First-principles data

## SnLa4Se3 (#139)
PET-MAD-S 1.6 (machine-learned potential) results
lowest optical phonon frequency at Γ (imaginary shown as negative): 44.91 cm-1

## Cu2PtCo (#99), (110)-oriented surface, 5.6 Å slab
PBEsol results
surface formation energy: 2.26 J/m^2

## ordered PtS0.75Se1.25, freestanding sheet
r2SCAN results
a: 3.639 Å
b-axis lattice constant: 12.61 Å
separation of the outermost nuclei along the surface normal: 2.779 Å

## MgRb2Cl2Br2 (#139), (100)-oriented surface, 7.5 Å slab
HSEsol results
ionization energy: 6.41 eV

## CrOF3 (#76)
r2SCAN results
a: 5.153 Å
c lattice constant: 8.867 Å
lab value: a = 5.174, c = 8.921 Å

## V5Se4 (#87), platinum dopant on a vanadium site (Pt_V) (12-fold site), sublattice concentration 1/15
PBEsol results
average DOS within approximately ±0.4 eV of the Fermi level: 0.772 states/eV per atom

## Cs2RbNbOF5 (I4mm), (100) surface, 13.3 Å film
PBEsol results
surface formation energy: 0.22 J/m^2

## SnInNi3Se2 (#166), tellurium dopant on a selenium site (TeSe), sublattice concentration 1/8
PBEsol results
substitution energy: 0.74 eV